crystal, case, functional, remark, "O 1s binding energy (referenced to the Fermi level, calibrated to one measured line) [eV]"
bare Co(0001) surface, "O atom (in CO; bonded to C; one of 2 alike) of the adsorbed product of the step Co(C5H5)(CO)* → Co(C5H5)* + CO* (earlier: CoCp(CO)2 dissociates at its bond to CO), adsorbed at a surface density of 1.19 × 10¹⁴ per cm²", RPBE ΔSCF on r²SCAN+rVV10 geometries, "its lab check passed, but had no case like this; the product may have lower forms", 531.97